formula	space group	method	aggregate shear-wave velocity VS [km/s]	Debye temperature (elastic) [K]
rhombohedral LiNa3Nb4O12	R3	SevenNet-l3i5 (machine-learned potential)	2.458	356.9
rhombohedral Cd3HgSe8Zn4	R3m	PBE	1.859	207.7
Lu4SO5	C2	PBEsol	2.222	301.3
monoclinic AsIn3P2	Cc	PET-OMat-S (machine-learned potential)	2.477	271.9
orthorhombic PdPtSn8	C222	PET-OMat-S (machine-learned potential)	1.583	180.7
CuAu-ordered AsGa2P	P-4m2	PBE+D3(BJ)	3.131	370.2
triclinic Cl8Mg3Zn	P1	SevenNet-l3i5 (machine-learned potential)	1.375	141.9
hexagonal Ba3BiNa3P2	P-6	SevenNet-l3i5 (machine-learned potential)	1.921	200.2
monoclinic Cd2S5Se4TeZn8	Pm	PET-OMat-S (machine-learned potential)	2.289	265.6
cubic Al3InP4	P-43m	PBEsol	3.672	437.7
triclinic Ag8Cl10LiNa	P-1	MACE-MPA-0 (machine-learned potential)	1.121	135.4
InGaAl2As2Sb2	Pm	LDA	2.513	279.2
monoclinic GaLiSSe	Cm	PBEsol	2.108	252.9
Y2LaScSi4O14	C2	MACE-MPA-0 (machine-learned potential)	3.510	493.8
orthorhombic AsGa3PSb	Imm2	PBEsol	2.804	323.0
monoclinic Cd3SSeTe	Cm	SevenNet-l3i5 (machine-learned potential)	1.582	169.6
monoclinic S2Se3TeZn6	P2	MACE-MPA-0 (machine-learned potential)	2.263	271.5
monoclinic HgSe3TeZn3	Cm	PET-MAD-S 1.6 (machine-learned potential)	1.875	211.5
rhombohedral Al2AsP	R3m	PBE+D3(BJ)	3.819	454.3
rhombohedral CdGa3InMgO8	R3m	PBEsol	3.185	470.0
NiIr3	Pm-3m	MACE-MPA-0 (machine-learned potential)	2.939	407.1
MgZnBi4O12	Pm	PBEsol	2.516	351.5
cubic Bi4Pt4ScY3	P-43m	PET-OMat-S (machine-learned potential)	1.981	225.2
monoclinic GeNa4OS5Si	Cm	SevenNet-l3i5 (machine-learned potential)	2.195	256.2